Simulation summary

We ran r²SCAN molecular dynamics on the recoil ejection of Ga from the surface of GaAs(100)-(2×2), ending in As-S pairs (kick along the outward normal to the Ga atom, which has 3 Ga-As and 1 Ga-S bonds to the surface and lies 1.50 Å below the highest atom, 1.28 nm² cell at 0 K, one trajectory after a recoil of 9.38 eV) and found that its restoring force on Ga at 224.17 fs is 0.18 eV/Å.

We ran r²SCAN molecular dynamics on the recoil ejection of Ga from the surface of GaN(0001) carrying 3 F per 4 outermost Ga (kick along the outward normal to the Ga atom, which has 3 Ga-N and 2 Ga-F bonds to the surface and lies 1.78 Å below the highest atom, 1.05 nm² cell at 0 K, one trajectory after a recoil of 15.05 eV) and found that its restoring force on Ga at 8.36 fs is 4.49 eV/Å, its restoring force on Ga at 17.52 fs is 5.81 eV/Å, its restoring force on Ga at 26.14 fs is 2.70 eV/Å, its restoring force on Ga at 37.35 fs is 1.39 eV/Å, its restoring force on Ga at 49.13 fs is 0.79 eV/Å and its restoring force on Ga at 59.23 fs is 1.07 eV/Å.